Computed values

When In2TeSe (space group P63mc) is calculated with r2SCAN+D3(BJ), the electron effective mass is 0.10 m₀.
When orthorhombic BaPbSr2Hf2S8 (space group Amm2) is calculated with HISS (remark: doubtful), the electron effective mass is 0.28 m₀.